Calculated properties

Within r²SCAN+rVV10, CsRbNiH6 (P3m1, no. 156) is found to have a V/N of 15.5 A^3/atom.
KRaUO4 (I4mm, no. 107) was studied in r²SCAN+U, where its V/N equals 18.9 A^3/atom.
Ba8As5H (I-4) was studied in DFT-HSE06, where its calculated minimum direct band gap equals 1.85 eV and its calculated band gap including spin-orbit coupling equals 1.76 eV.
TaNbMnRu (P4mm) was studied in DFT-r2SCAN, where its formation enthalpy equals -0.20 eV/atom.
Within DFT-r2SCAN, Nb2Si (Pnma, no. 62) is found to have a reflectance at 450 nm of 51 %, a reflectance at 550 nm of 54 %, a reflectance at 633 nm of 56 % and a reflectance at 650 nm of 56 %.
V7Si (I4/mmm) was studied in DFT-r2SCAN, where its average Bader charge of V equals 0.20 e and its average Bader charge of Si equals -1.40 e.
ZrAuZnSn (Pmmm) was studied in DFT-r2SCAN, where its nearest-neighbour bond length d(Au–Zn) equals 2.95 angstrom and its nearest-neighbour bond length d(Zr–Sn) equals 2.95 angstrom.
La5AgIn4 (P4/mmm, no. 123) was studied in DFT-r2SCAN, where its Ag-site Vzz equals 2.62 ×10²¹ V/m² and its asymmetry parameter of the electric field gradient at Ag equals 0.00.
Ti4Ni2In5 (P2/m) was studied in DFT-r2SCAN, where its Ti 3d partial density of states at the Fermi level per eV per Ti atom equals 0.65, its Ni 3d partial density of states at the Fermi level per eV per Ni atom equals 0.31, its In 5s partial density of states at the Fermi level per eV per In atom equals 0.012 and its In 5p partial density of states at the Fermi level per eV per In atom equals 0.11.
Within DFT-r2SCAN, LiLaZn2Ge2 (P-3m1) is found to have an asymmetry parameter of the electric field gradient at Zn of 0.00, a magnitude of e²qQ/h at the Zn site of 11.8 MHz, a position of the highest-frequency peak in the zinc NQR spectrum of 3.54 MHz, a Ge-site Vzz of 1.45 ×10²¹ V/m², an asymmetry parameter of the electric field gradient at Ge of 0.00 and a magnitude of e²qQ/h at the Ge site of 6.85 MHz.
Within r²SCAN+rVV10, the 121Sb Mössbauer spectrum of K3Al2Sb3 (Cmcm) is found to have a mean IS (vs. InSb) of 0.61 mm/s.
Within DFT-r2SCAN, Zr2TiAs2 (P4/mbm, no. 127) is found to have a resistivity × MFP, worst axis of 31.5 ×10⁻¹⁶ Ω m².
Tl2BeSnSe4 (I-4, no. 82) was studied in r²SCAN+rVV10, where its ΔE(VB1–VB2) equals 0.63 eV.
narsarsukite (Na2TiSi4O11) was studied in DFT-r2SCAN, where its electron density-of-states effective mass equals 14 m₀, its effective density of states in the conduction band at 300 K equals 1.3e+21 per cm³, its energy separation to the next conduction band equals 0.00 eV, its hole effective mass mp* equals 44 m₀, its hole DOS effective mass equals 23 m₀ and its Nv at 300 K equals 2.7e+21 per cm³.
FeSb2Se4 (C2/m) was studied in r²SCAN+rVV10, where its absolute local spin moment on Fe including SOC equals 3.38 μ_B.
SrTl2Po2 (R-3m, no. 166) was studied in r²SCAN+rVV10 shifted to the HSE06 gap, where its calculated E_onset − Eg equals 0.66 eV, its direct absorption edge (α = 10 μm⁻¹) equals 2.34 eV, its coefficient of direct absorption for 589 nm light equals 3.4 per μm and its theoretical maximum power conversion efficiency of a 0.5 μm thick solar cell from direct absorption equals 14.2 %.
Within DFT-r2SCAN, ZrCrGe (P-62m) is found to have an elastic shear modulus of 88.3 GPa, an E of 215 GPa, a Poisson's coefficient ν of 0.21, a calculated density of 7.05 g/cc, a bulk modulus under hydrostatic loading of 125 GPa and a universal anisotropy factor AU of 0.31.
KBaAs (P63/mmc, no. 194) was studied in r²SCAN+rVV10, where its K 3p orbital occupancy per atom equals 6.0, its occupied K 3p band centre relative to the VBM equals -15.66 eV, its Ba 5p orbital occupancy per atom equals 6.0, its occupied Ba 5p band centre relative to the VBM equals -13.59 eV, its As 4s orbital occupancy per atom equals 1.8 and its occupied As 4s band centre relative to the VBM equals -9.22 eV.
Within r²SCAN+rVV10, TlGdZnSe3 (Cmcm) is found to have an electron effective mass along the a axis of 1.2 m₀, a me*[010] of 2.6 m₀ and a me* along c of 3.0 m₀.
AgAl2Se4 (I-4) was studied in r²SCAN+rVV10, where its Ag 4d orbital occupancy per atom equals 9.7, its silver 4d band centre (filled states only, Fermi level at zero) equals -3.36 eV, its Al 3p orbital occupancy per atom equals 1.7, its Se 4p orbital occupancy per atom equals 4.6 and its selenium 4p band centre (filled states only, Fermi level at zero) equals -2.22 eV.
CrB-type nickel monoboride was studied in DFT-r2SCAN, where its D(EF) equals 0.26 per eV per atom.
TcO2F3 (P-1) was studied in r²SCAN+rVV10, where its elastic stiffness constant C11 equals 25.5 GPa, its elastic stiffness constant C12 equals 6.5 GPa, its elastic stiffness constant C13 equals 12.1 GPa, its elastic stiffness constant C22 equals 37.4 GPa, its elastic stiffness constant C23 equals 12.0 GPa and its elastic stiffness constant C33 equals 29.2 GPa.
Within DFT-r2SCAN, NbFe6Al6 (Immm, no. 71) is found to have a Nb 4d orbital occupancy per atom of 4.5, a niobium 4d band centre (filled states only, Fermi level at zero) of -2.27 eV, a Fe 3d orbital occupancy per atom of 6.8, an iron 3d band centre (filled states only, Fermi level at zero) of -2.50 eV, an Al 3p orbital occupancy per atom of 2.3 and an aluminum 3p band centre (filled states only, Fermi level at zero) of -3.67 eV.
Rb2CaSe2 (Ibam, no. 72) was studied in r²SCAN+rVV10 shifted to the HSE06 gap, where its refractive index at 589 nm for light polarized along a equals 1.98, its refractive index along the b axis at 589 nm equals 1.93 and its refractive index along the c axis at 589 nm equals 2.00.